| Compound | Symmetry | Method | Density of states at the Fermi energy [per eV per atom] |
|---|---|---|---|
| Ba1 Ge3 Ni5 | Cmcm, #63 | DFT (r2SCAN) | 0.50 |
| Mg2 Sn2 Y1 | Cmcm, #63 | DFT (r2SCAN) | 0.30 |
| Sb1 Se5 Sn1 Sr2 | Cmc2₁, #36 | r2SCAN+rVV10 | 0.17 |
| Ag4 Mg1 Sc5 | P4/mmm, #123 | DFT (r2SCAN) | 0.80 |